Calculated properties

* Ge7C3 in Imm2, no. 44: GGA-PBEsol mean density of states in a window of roughly ±0.2 eV centred on E_F 0.145 states/eV per atom
* ScCo2Zr in Fm-3m, no. 225: r²SCAN+SOC mean density of states in a window of roughly ±0.2 eV centred on E_F 0.394 states/eV per atom, highest spin moment of any atom 1.189 μB, maximum on-site orbital magnetic moment (absolute value) 0.039 μB
* HfTiSn2 in P4/mmm, no. 123: HSE mean density of states in a window of roughly ±0.2 eV centred on E_F 0.361 states/eV per atom, mean carrier speed at the Fermi energy 5.000 10⁵ m/s
* Rh4AgLi in Pmmm, +1.2% shear strain between [010] and [001]: v2-sregTM mean density of states in a window of roughly ±0.2 eV centred on E_F 1.147 states/eV per atom